Computed values

According to SevenNet-l3i5 (machine-learned potential), GaAl2As3 in Immm has an E_form of -0.18 eV atom⁻¹.
At the DFT-PBE level, K2NaAu3Sb2 in R-3m, no. 166 shows an E_form of -0.39 eV atom⁻¹.